Calculated properties

Calculations on Ca4Y2Al7Cr2SiO24 (space group P1) with r2SCAN+U yield a volume of 11 Å³/atom.

Calculations on La3Zn4In4 (space group Immm) with DFT (r2SCAN) yield a magnetic moment of 0.1 μB/atom.